compound, symmetry, system, functional, remark, result
MnIr3Al2, #123, "neutral Al vacancy, 24-atom cell", TM, -, density of states within about 0.4 eV of the Fermi level 0.524 states/eV per atom; spin polarisation near the Fermi level -3.01 %; net spin moment of the cell 0.410 μB; largest spin moment on one atom 3.481 μB
ZrTa4C3, #194, -, HSE06, -, density of states within about 0.4 eV of the Fermi level 0.332 states/eV per atom
RuMn3S6, #148, "Zn substitutional on Mn (site 1 of 2), 1 in 9", HSE06, not the ground state, density of states within about 0.4 eV of the Fermi level 0.270 states/eV per atom; spin polarisation near the Fermi level 98.95 %; net spin moment of the cell 28 μB; largest spin moment on one atom 4.139 μB
TiSn3S5Se3, P1, "neutral Se vacancy (site 2 of 3), 24-atom cell", optB88-vdW, -, density of states within about 0.4 eV of the Fermi level 0.216 states/eV per atom
Sr2AuGe3, #69, "Pb substitutional on Ge (site 2 of 2), 1 in 12", r²SCAN+SOC, -, density of states within about 0.4 eV of the Fermi level 0.233 states/eV per atom
PdGeTe, #198, -, MS-PBEl, -, density of states within about 0.4 eV of the Fermi level 0.317 states/eV per atom
Ni5AlSe2, -, "neutral Se-on-Ni antisite defect (10-fold site) in a sheet, 32-atom cell", SCAN+rVV10, -, density of states within about 0.4 eV of the Fermi level 0.538 states/eV per atom
WCr2, Fd-3m, "neutral Cr vacancy, 24-atom cell", PBEsol, -, density of states within about 0.4 eV of the Fermi level 1.156 states/eV per atom